First-principles data

Formula  Symmetry  System  Functional  Result
ordered Mo0.5W1.5Sb3  Cm  -  GGA-PBEsol  density of states within about 0.4 eV of the Fermi level 0.493 states/eV per atom; energy of mixing from Mo2Sb3 and W2Sb3 in the C2/m structure 0.054 meV/atom
La5Ru2Ga  Fmmm  yttrium dopant on a lanthanum site (site 1 of 3), 1 in every 20 substituted  r²SCAN  density of states within about 0.4 eV of the Fermi level 0.854 states/eV per atom
W4CoCuAl10  P4/mmm  Mo substituting for W (next to 8 Al and 4 Co), 25% Mo  LDA  density of states within about 0.4 eV of the Fermi level 0.408 states/eV per atom; spin polarisation near the Fermi level -34.06 %; net spin moment of the cell 1.532 μB; largest spin moment on one atom 1.185 μB
AgIn3Sn2S8  R3m  bismuth dopant on a tin site (6-fold site), 1 in every 4 substituted  HSE  density of states within about 0.4 eV of the Fermi level 0.053 states/eV per atom